Simulation summary

orthorhombic Ni$_5$Fe in No. 65 | MACE-MPA-0 (machine-learned potential) | arithmetic mean of the Voigt and Reuss shear moduli 96.88 GPa | VRH Young's modulus 251.1 GPa | Poisson's ratio (Voigt–Reuss–Hill average) 0.296 | polycrystalline longitudinal elastic wave velocity v$_l$ 6.188 km/s | aggregate shear-wave velocity V$_S$ 3.332 km/s | elastic-constant Debye temperature T$_D$ 496.8 K
monoclinic WMnCa$_2$O$_6$ in No. 14, neutral W-on-Mn antisite, 40-site supercell | r²SCAN (remark: not the ground state) | mean radial displacement of the defect's first coordination shell (positive outward) -0.092 angstrom | largest host-atom relaxation distance 0.125 angstrom
(001)-oriented monoclinic Bi$_4$ScMg$_2$Ba$_2$ surface in No. 12, thickness t = 14.4 Å | HSE | average DOS within approximately ±0.2 eV of the Fermi level 0.114 states/eV per atom
orthorhombic CoNb$_3$Ta$_5$ in No. 44 | HSE | formation enthalpy 0.05 eV/atom
tetragonal Cu$_2$PtFe in No. 119, neutral Pt-on-Cu antisite (site 1 of 2), 32-site supercell | r²SCAN | average DOS within approximately ±0.4 eV of the Fermi level 0.544 states/eV per atom | spin polarization near the Fermi level -51.69 % | max. atomic spin moment m$_s$ 3.341 Bohr magnetons
tetragonal Al$_3$NiFe$_2$ in No. 123, Ga on the Al site (next to 6 Al, 4 Fe and 4 Ni), on 1 of 12 sublattice sites | HSE | average DOS within approximately ±0.4 eV of the Fermi level 0.223 states/eV per atom | spin polarization near the Fermi level -13.74 % | total spin moment per cell 3.981 Bohr magnetons | max. atomic spin moment m$_s$ 0.765 Bohr magnetons
monoclinic HgTeSe$_2$ in No. 12 | evGW0@r2SCAN | calculated bandgap 1.07 eV
orthorhombic GaZn$_3$Ir$_2$Fe$_4$Ru$_2$Ti$_4$ in No. 42 | GGA-PBEsol | average DOS within approximately ±0.4 eV of the Fermi level 0.911 states/eV per atom | spin polarization near the Fermi level -57.58 % | max. atomic spin moment m$_s$ 1.406 Bohr magnetons | ΔE$_{mix}$ vs. P$\bar{4}$m2 Ti$_2$RuFe$_2$IrGa$_2$ and P$\bar{4}$m2 Ti$_2$RuFe$_2$IrZn$_2$ 4.653 meV/atom
monoclinic Ga$_3$InSe$_4$ in No. 10 | PET-MAD-S 1.6+D3(BJ) (machine-learned potential) | volume per atom 25.7 Å³ per atom
CaZn3Ga in I4mm, Pb substituting for Ga, 1 in 5 | GGA-PBEsol | substitution energy E$_{sub}$ 0.55 eV
(100)-oriented tetragonal GaIr$_2$TiLa surface in No. 119, thickness t = 8.1 Å | r²SCAN | specific surface energy 1.55 J/m²
orthorhombic InNiCoSb in No. 51 | HSE | net magnetization 0.36 Bohr magnetons per atom